First-principles data

Within r2SCAN+rVV10 with HSE06 band edges, P-4m2 Si3Ge(210) [diamond structure (310)] on I-42d AgAlSe2(110) is found to have a valence offset (film less substrate) of 1.15 eV and a conduction offset (film less substrate) of -0.33 eV. Within r2SCAN+rVV10 with HSE06 band edges, the Ta2O5(110) (C2/c)/AlGa3N4(010) (Cm) [wurtzite (11-20)] interface is found to have a valence offset (film less substrate) of -1.93 eV and a conduction offset (film less substrate) of -0.98 eV.